Computed values

* B4 ZnO, Se replacing O, charge +1, spin 1/2, about C1 symmetry, nucleus: Se with 4 Zn at 2.38 to 2.49 Å, part of the defect and with the most spin: PBEsol on HSE06 geometries (remark: the isotropic part lacks core polarization; in a test radical the isotropic part was over 25% off the all-electron value) isotropic ⁷⁷Se hyperfine coupling constant -2.15 MHz, anisotropic ⁷⁷Se hyperfine coupling constant b (A∥ = a + 2b) 138 MHz
* α-quartz SiO₂, Se replacing O, charge -1, spin 1/2, about C1 symmetry, nucleus: Se with 2 Si at 2.15 to 2.43 Å, part of the defect, 2.43 Å from the atom with the most spin: r2SCAN on HSE06 geometries (remark: this charge is never the stable one; the isotropic part lacks core polarization; in a test radical the isotropic part was over 25% off the all-electron value) isotropic ⁷⁷Se hyperfine coupling constant 243 MHz, anisotropic ⁷⁷Se hyperfine coupling constant b (A∥ = a + 2b) 119 MHz